According to r2SCAN, a V_O–N complex near the a-Al2O3/bixbyite In2O3(001) interface (1.2 Å deep in a-Al2O3, measured from interface 1) (remark: one site in one model; the same calculation in HSE06 missed its lab check) has an ε(+3/+2) relative to the valence band maximum of bixbyite In2O3 of 0.59 eV and an ε(+2/0) relative to the valence band maximum of bixbyite In2O3 of 1.17 eV.